Calculated properties

| formula | case | method | remark | top of the valence band relative to that in the wurtzite film after aligning at the anion sites [eV] | conduction-band edge referenced to that of the wurtzite film, with anion-site alignment [eV] |
|---|---|---|---|---|---|
| planar-constrained hexagonal h-AlN with 33.3% of the cations replaced by Y | film constrained in plane to the (0001) net of the wurtzite phase, equibiaxial strain -2%, alloy modeled by one Al32Y16N48 SQS | HSE06 on r2SCAN+rVV10 geometries | not checked against measurements | 0.48 | -0.38 |
| GaN:Mg,Ti (16.7 and 16.7 cat%, respectively), layered hexagonal structure with the layers fixed flat | film constrained in plane to the (0001) net of the wurtzite phase, equibiaxial strain -2%, alloy modeled by one Ga32Mg8Ti8N48 SQS | HSE06 on r2SCAN+rVV10 geometries | not checked against measurements | 0.29 | 0.05 |
| AlN:Ca,Zr (8.33 and 8.33 cat%, respectively), layered hexagonal structure with the layers fixed flat | film constrained in plane to the (0001) net of the wurtzite phase, equibiaxial strain +3%, alloy modeled by one Al40Ca4Zr4N48 SQS | HSE06 on r2SCAN+rVV10 geometries | not checked against measurements | 0.71 | -0.03 |